First-principles data

Within DFT-HSE06, Ti substituting for Ta in TaIrSi (space group Pnma) (1 in 8) (remark: doubtful: it includes the strain energy of another functional's geometry) is found to have a substitution energy of -0.48 eV.

Pb on the In site (Pb_In) in indium gallium arsenide InGa2As3 (space group No. 1) (substituted fraction x = 1/6) was studied in PBEsol+D3 (remark: doubtful: it includes the strain energy of another functional's geometry), where its substitution energy equals 1.04 eV.

Pb substituting for Bi in LaBiO2Te (space group I4mm) (1 in 5) was studied in r2SCAN+rVV10, where its substitution energy equals 0.18 eV.

Within MACE-MPA-0 (machine-learned potential), Au substituting for Ru (site 1 of 2) in Ru4RhAl5 (space group P4/mmm) (1 in 16) is found to have a substitution energy of 0.18 eV.

Within vdW-DF-cx, P on the N site (P_N) (next to 1 Cr) in lanthanum zirconium chromium nitride LaZr2CrN4 (space group No. 11) (substituted fraction x = 1/16) (remark: doubtful: it includes the strain energy of another functional's geometry) is found to have a substitution energy of 3.21 eV.

Within r2SCAN+SOC, Hf substituting for Sc in ScZrTe (space group P4/nmm) (1 in 8) (remark: doubtful: it includes the strain energy of another functional's geometry) is found to have a substitution energy of 1.16 eV.

As on the Si site (As_Si) in Sc3SiC (space group No. 221) (substituted fraction x = 1/7) was studied in DFT-PBEsol, where its substitution energy equals -0.45 eV.

As on the Pd site (As_Pd) in A15 V3Pd (substituted fraction x = 1/8) was studied in SevenNet-0 (machine-learned potential), where its substitution energy equals -1.23 eV.

In on the Zn site (In_Zn) (site 1 of 4) in ordered Mg0.375Hg0.125Zn0.5Te (space group No. 156) (substituted fraction x = 1/12) was studied in DFT-r2SCAN (remark: doubtful), where its substitution energy equals 0.93 eV.

Re substituting for Mg in Mg2SiO4 (space group Fd-3m) (1 in 8) was studied in DFT-r2SCAN (remark: doubtful), where its substitution energy equals 7.10 eV.

Within AM05, Cu on the In site (Cu_In) (site 2 of 2) in indium(III) antimonide-IV (space group No. 63) (substituted fraction x = 1/12) (remark: doubtful: it includes the strain energy of another functional's geometry) is found to have a substitution energy of 1.11 eV.

Within DFT-PBEsol, La on the Sc site (La_Sc) in Sc-Ag-Zn compound ScAgZn2 (space group No. 225) (substituted fraction x = 1/8) is found to have a substitution energy of 0.77 eV.

Within DFT-HSE06, Cd substituting for Al in Zr2InAl (space group I4/mmm) (1 in 8) is found to have a substitution energy of 0.64 eV.

Mo on the Sc site (Mo_Sc) (site 2 of 2) in Sc6PTe3Se2 (space group No. 12) (substituted fraction x = 1/18) was studied in PET-OMat-S (machine-learned potential), where its substitution energy equals 3.24 eV.

Within OFR2, S on the N site (S_N) in iron gallium nitride Fe6Ga2N (space group No. 123) (substituted fraction x = 1/4) (remark: doubtful: it includes the strain energy of another functional's geometry) is found to have a substitution energy of 2.23 eV.

Sb on the Sn site (Sb_Sn) (5-fold site) in Ba-Pd-Au-Sn compound Ba2Pd4AuSn3 (space group No. 21) (substituted fraction x = 1/9) was studied in PET-OMat-S (machine-learned potential), where its substitution energy equals -0.25 eV.

Sc on the W site (Sc_W) in tungsten aluminum oxide WAlO4 (space group No. 65) (substituted fraction x = 1/4) was studied in vdW-DF-cx, where its substitution energy equals -3.48 eV.

N substituting for O in Sr2CuO2Cl (space group R-3m) (1 in 8) was studied in DFT-PBEsol, where its substitution energy equals 4.70 eV.

Si substituting for Ge (9-fold site) in Sc3Ni4Ge4 (space group Immm) (1 in 12) was studied in DFT (LDA) (remark: doubtful: it includes the strain energy of another functional's geometry), where its substitution energy equals -0.07 eV.

Within PET-MAD-S 1.6 (machine-learned potential), Sb on the Ti site (Sb_Ti) in MAX-phase Ti2GaN (substituted fraction x = 1/16) is found to have a substitution energy of 4.89 eV.

Within DFT-PBEsol, Mn on the Ga site (Mn_Ga) in Ti2GaC MAX phase (space group No. 194) (substituted fraction x = 1/8) is found to have a substitution energy of 2.28 eV.

Rb on the Ba site (Rb_Ba) in lithium barium arsenide LiBaAs (space group No. 187) (substituted fraction x = 1/8) was studied in PET-OMat-S (machine-learned potential), where its substitution energy equals 1.78 eV.

Zn on the Cu site (Zn_Cu) in scandium copper tin sulfide ScCuSnS3 (space group No. 11) (substituted fraction x = 1/6) was studied in r2SCAN+SOC (remark: doubtful: it includes the strain energy of another functional's geometry), where its substitution energy equals 0.40 eV.

Within SevenNet-l3i5 (machine-learned potential), In on the Mn site (In_Mn) in Mn-Co-Sn compound MnCo2Sn (space group No. 225) (substituted fraction x = 1/8) is found to have a substitution energy of 1.51 eV.